1. hydroxylated monoclinic HfO2(-111) with 2.3 terminal OH, 2.3 bridging OH and 2.3 H2O per nm², reaction O-H* + InMe3 → O-InMe2* + CH4 (first ligand exchange), periodic surface cell, 1.31 nm²: r2SCAN+rVV10 (remark: other bonds change too) zero-point vibrational energy (ZPVE) correction to the barrier height, measured from the adsorbed state -0.13 eV, zero-point energy correction to the adsorption energy before reaction 0.06 eV